{"formula": "clean Cu(111) surface", "case": "reaction AlMe2(OiPr) → C5H12AlO* + H* (by C-H scission; AlMe2(OiPr) = isopropoxodimethylaluminium) at a full inhibitor layer of butanethiol (bound by BuSH → C4H9S* + ½ H2; 6.1 per nm²), 1.48 nm² cell, gas at 10 Pa", "xc": "transition-state theory on rev-vdW-DF2//r²SCAN+rVV10", "remark": "not checked against measurements; a surface atom is drawn up, over an unknown barrier; from a constrained structure, not a true saddle; the final products' energy is unknown; with estimated vibrations", "log10 of the site-normalized net reaction rate in s⁻¹ at 150 °C, with competing channels neglected": -33.5, "log10 of the site-normalized net reaction rate in s⁻¹ at 250 °C, with competing channels neglected": -27.4, "log10 of the site-normalized net reaction rate in s⁻¹ at 350 °C, with competing channels neglected": -23.2}
{"formula": "reaction CH3N* → CH3* + N* on Si-terminated ZrSi2(021) (axes c < a < b)", "xc": "r²SCAN+rVV10//rev-vdW-DF2", "remark": "not checked against measurements", "reaction energy with each species adsorbed separately [eV]": -0.76}
{"formula": "iPrOH adsorbed on hydroxylated monoclinic ZrO2(-111), with 4.5 bridging OH per nm²", "case": "coverage 0.75 per nm², intact", "xc": "RPBE-D3//r²SCAN+rVV10", "remark": "not checked against measurements; a bond of the surface opens", "adsorption energy, negative when adsorption is favourable [eV]": -1.16}
{"formula": "Ni(acac)2 adsorbed on Al/Ni-terminated NiAl(110) precovered with 1.8 acac per nm²", "case": "1.64 nm² cell, acac: acetylacetonate", "xc": "rev-vdW-DF2", "Bader net charge Q_ads [e]": -1.01, "adsorption-induced work function shift Δφ [eV]": -0.37, "harmonic ν_max of the adsorbate [cm⁻¹]": 3090}
{"formula": "a-SiO2", "case": "reaction Si-O + HF → Si-F + H-O of one molecule with one Si-O bond, at one 1.62 Å bond picked for a low transition state, with the attacked Si bonded to 4 O, and the leaving O to 2 Si at an angle of 128° to the bond, at the transition state", "xc": "r²SCAN+rVV10", "remark": "a learned potential made the glass; the highest of 2 saddles", "imaginary wavenumber ν̃‡ with the spectator glass atoms fixed [cm⁻¹]": 603, "Si(attacked)–O(leaving) distance [Å]": 1.75, "interatomic distance from the attacked Si center to the F of the reacting molecule [Å]": 1.90, "separation between the incoming molecule's F and the transferred H [Å]": 1.22, "internuclear distance r from the migrating H to the leaving-group O [Å]": 1.16}
{"formula": "one Au atom on suspended single-layer 1H-MoS2 with a vacancy cluster of one Mo plus three nearest-neighbour S atoms, cut from the top face", "xc": "r²SCAN+rVV10", "remark": "not checked against measurements; a trap on the path costs more to leave; from below, a trap on the path costs more to leave; leaving the opening costs more", "through-sheet diffusion barrier from above, starting at the landing site [eV]": 0.28, "crossing barrier from the lower face to the upper face, with the landed adatom as initial state [eV]": 0.20}
{"formula": "conversion of adsorbed MoF6 and adsorbed hydrogen into adsorbed MoF5 and adsorbed HF on Mo(321)", "xc": "harmonic transition-state theory on optB88-vdW//rev-vdW-DF2", "remark": "the same calculation in rev-vdW-DF2 missed its lab check on barriers; only an estimate, as no saddle converged; a reactant or product has no intact minimum", "base-10 logarithm of the per-site reverse rate constant in s⁻¹ at 300 °C and unit coverages": 3.1}
{"formula": "HfSiO4", "sg": "I41/amd", "case": "N on O's site next to a vacancy of O, charge +2, spin 1/2, about Cs symmetry, nucleus: O with 1 Si at 1.63 Å and 2 Hf at 2.14 to 2.19 Å, 2.95 Å from the atom with the most spin, mean of 2 alike", "xc": "HSE06", "¹⁷O A_iso [MHz]": -1.42, "A_dip(¹⁷O) (A∥ = A_iso + 2A_dip) [MHz]": -1.17, "atomic spin population (Voronoi partitioning) [electrons]": 0.005, "p-orbital spin population in the atom's PAW sphere [electrons]": 0.004}
{"formula": "zinc-blende AlAs", "sg": "No. 216", "case": "Ga_{Al}, neutral, 1e20 defects/cm³, 300 K, relaxation-time approximation", "xc": "PBEsol (partly with r²SCAN force constants) + T-matrix and Boltzmann transport", "remark": "the same calculation in r2SCAN missed its lab check", "phonon frequency f_50 at 50% of the accumulated κph [THz]": 1.7, "phonon MFP Λ at κ_cum/κL = 50% [nm]": 280}
{"formula": "monoclinic HfO2", "sg": "P21/c", "case": "interstitial Cu, charge +1, atom: O with 1 Cu at 1.91 Å and 3 Hf at 2.11 to 2.20 Å, 1.9 Å from the defect", "xc": "PBEsol ΔSCF on r²SCAN geometries", "remark": "such values missed their lab check", "O 1s BE shift referenced to the same crystallographic site in the pristine host [eV]": 0.84, "O 1s core-level binding energy shift relative to the average over O sites in the perfect crystal [eV]": 0.60}
{"formula": "gaseous LuMe3", "case": "name: trimethyllutetium", "xc": "ωB97M-V//ωB97X-D3(BJ)", "energy change of the cation on relaxation from the neutral geometry [eV]": -0.67, "E(anion, optimized) − E(anion, neutral geometry) [eV]": -0.14}
{"formula": "the reaction Ru(Me-amd)2(CO)2(g) + Si2H6(g) → Ru(s) + 2 SiH3N(C(CH3)(NCH3))(CH3)(g) + 2 CO(g)", "case": "Me-amd: N,N'-dimethylacetamidinate", "xc": "rev-vdW-DF2", "remark": "this method missed its lab check, putting depositions too far uphill", "E_elec(products) − E_elec(reactants) [eV]": 0.79, "Gibbs reaction energy at 200 °C, all gases at 1 bar each [eV]": -0.67, "Gibbs reaction energy at 300 °C, all gases at 1 bar each [eV]": -0.96, "Gibbs reaction energy at 400 °C, all gases at 1 bar each [eV]": -1.24}
{"formula": "O vacancy with two H inside, in amorphous InGaZnO (cation ratio In:Ga:Zn = 5:1:6)", "xc": "HSE06", "remark": "a learned potential made the glass; not checked against measurements; a larger cell would probably lower r2SCAN's barrier at some sites", "s.d. among sites of the barrier for the easiest single hop taking two metal-bound hydrogen atoms to one metal-bound hydrogen atom and an OH group (defect charge 0) [eV]": 0.23, "site-to-site standard deviation of the minimum single-hop activation energy for 2 M–H → H2 (q = 0) [eV]": 0.19}
{"formula": "4H-SiC", "case": "Cl_{C}, in its lowest form at each charge", "xc": "HSE06", "remark": "the spin is unsure; not checked against measurements", "(2+/+) defect level above the top of the valence band [eV]": 2.15, "linear pressure coefficient of ε(+2/+1) − E_VBM [meV/GPa]": 4, "pressure coefficient of the energy separation from the (+2/+1) level up to the CBM [meV/GPa]": -2}
{"formula": "*SiH2N(C(CH3)(NCH3))(CH3) dissociation to *Me-amd + *SiH2 on the Si termination of RhSi(011) (MnP-type cell with b < a < c)", "case": "Me-amd: N,N'-dimethylacetamidinate", "xc": "optB88-vdW//rev-vdW-DF2", "remark": "not checked against measurements", "reaction energy with each species adsorbed separately [eV]": 0.06}
{"formula": "gaseous LaI2⁻", "case": "singlet, anion of: lanthanum diiodide", "xc": "ωB97X-D3(BJ)", "Hirshfeld atomic charge of La [e]": -0.16, "partial charge per I atom (Hirshfeld) [e]": -0.42}
{"formula": "the aqueous conversion of [CoF3(OH)(H2O)2]²⁻ (octahedral, quartet) to [CoF3(OH)]²⁻ (tetrahedral, quartet)", "case": "balanced by liquid water", "xc": "ωB97M-V/SMD//B3LYP-D4 with 12 explicit outer waters and a learned potential's vibrations", "remark": "not checked against measurements; unsure by about 10 kJ/mol", "standard Gibbs energy change (ΔG°, 25 °C) [kJ mol⁻¹]": 15.0}
{"formula": "Al(C2H5)Cl2 adsorbate on the Al/Ir-terminated IrAl(110) facet", "xc": "r²SCAN+rVV10//rev-vdW-DF2", "remark": "the same calculation in rev-vdW-DF2 missed its lab check", "surface binding energy of the adsorbate, Eb (negative if bound) [eV]": -2.27, "formation energy w.r.t. Al(s) + CH4(g) + HCl(g) + H2(g) [eV]": -2.93}
{"formula": "thermally activated ALD of Ir on the (211) face of iridium by dosing bis(ethene)(cyclopentadienyl)iridium and then H2O", "case": "doses: 10 Pa for 2 s then 100 Pa for 10 s, with 5 s purges", "xc": "a mean-field microkinetic model on r²SCAN+rVV10//rev-vdW-DF2 (worse than guessing on published processes)", "remark": "this model missed its lab check; every site acts as a step edge in the model; the precursor already loosens a ligand as it lands; the model has no sink for the precursor's carbon, so any that stays limits growth", "bottom of the ALD process temperature window, scan of 50–400 °C [°C]": 300}
{"formula": "amorphous Si3N4 with 4.3 NH2 and 4.3 NH per nm²", "case": "reaction [C2H3O2]* + Mo(MeCp)(CO)2(NO) → [C2H3O2]Mo(MeCp)(CO)(NO)* + CO (Mo(MeCp)(CO)2(NO) = dicarbonyl(methylcyclopentadienyl)(nitrosyl)molybdenum) at a full inhibitor layer of acetic acid (bound by AcOH + NH2* → C2H3O2* + NH3; 4.3 per nm²), less one molecule per cell,, 1.16 nm² cell", "xc": "rev-vdW-DF2//r²SCAN+rVV10", "remark": "not checked against measurements; its edge-sharing tetrahedra may be unusually reactive; one patch of a glass that a learned potential made; the slab has a lower form", "energy of the transition state with respect to the separated reactants [eV]": 0.93, "energy barrier with respect to the adsorbed state [eV]": 1.65, "reaction energy with the products still adsorbed, referenced to the separated reactants [eV]": 0.60, "energy of the separated products relative to the separated reactants [eV]": 0.87}
{"formula": "polar orthorhombic (Pca21) HfO2 with Zr on 25% of the cation sites", "case": "stress-free, one quasi-random Hf24Zr8O64 cell, lowest unconstrained path found for polarization reversal in 32 formula units", "xc": "r²SCAN+rVV10", "volume per cation at the transition state [Å^3]": 33.02, "theoretical bandgap (at the transition state) [eV]": 4.69}
{"formula": "gas-phase reaction e + CH3CF3 → CF3CH2 + H⁺ + 2e", "case": "parent molecule: 1,1,1-trifluoroethane", "xc": "B2GP-PLYP-D3(BJ)//ωB97X-D3(BJ)", "remark": "this method's mean absolute error is over its lab check's limit", "thermochemical threshold Eth(0 K) [eV]": 17.99}
{"formula": "wurtzite GaN", "case": "Ga_{N}, net spin 2 μB at charge +2 and 3 μB at charge +1", "xc": "HISS + one-dimensional multiphonon theory with HSE06 coupling", "remark": "from an extrapolated curve; such values missed their lab check badly, and real capture can be far faster", "direct NMP hole capture cross section, 300 K, charge state +1 [cm²]": 8.7e-22}
{"formula": "Cu native-oxide surrogate, Cu2O(100) with 5.6 bridging OH per square nanometer", "case": "reaction Ru(cymene)(chd) → C16H21Ru* + H* (by C-H scission; Ru(cymene)(chd) = (1,3-cyclohexadiene)(p-cymene)ruthenium), 1.43 nm² cell", "xc": "r²SCAN+rVV10", "H-O distance of the bond formed in the reaction, in the product geometry [Å]": 1.01, "C-Cu distance of the bond formed in the reaction, in the product geometry [Å]": 1.89}